Crystal	Case	Method	d_avg(Nb–Cl) [Å]	d_avg(Nb–N) [Å]	Shortest intermolecular d(Cl···H) [Å]	min. intermol. H-H dist. [Å]	Shortest intermolecular d(C···H) [Å]
solid Nb(NMe2)4Cl	molecular crystal, space group P21/c, 4 formula units per primitive cell, hypothetical packing copied from the Ta analogue	rev-vdW-DF2	2.532	1.999	2.65	2.16	2.89